Calculated properties

At the PBEsol+D3(BJ) level, the (100) surface of KBH4 (P42/nmc) (4.6 Å film) shows an E_vac − E_CBM of 0.5 eV. According to HSE06 hybrid DFT, Ge-site Ag (Ag(Ge)) in Zr3GeO8 (I-42m) (site fraction 1/4) has an a-axis length of 5.035 Å, a lattice parameter c of 10.47 Å, a ⟨d_NN⟩ (dopant site, 4-fold coordination) of 1.972 Å and a ΔV_atom/V_atom of 1.496 %. According to r2SCAN meta-GGA, neutral In on the Al site (In(Al)) (5-fold site) in Al2InSc3N6 (Cm) (36-atom cell, μ_i = μ_i(pure element)) has an E_form of 3.0 eV. According to DFT (PBEsol), the (110) face of wurtzite-derived Mg2SbN3 (slab thickness = 15.4 Å) has a VBM depth below vacuum of 5.5 eV.